When Al substituting for Ti at the (113) twin boundary in C54 TiSi2 (substituting for Ti 0.5 Å from the boundary plane, one solute atom per 0.72 nm², with a the shortest axis and c the longest) is calculated with r2SCAN meta-GGA (remark: not checked against measurements), the solute binding energy relative to a substitutional site in bulk TiSi2, negative if bound is -0.52 eV.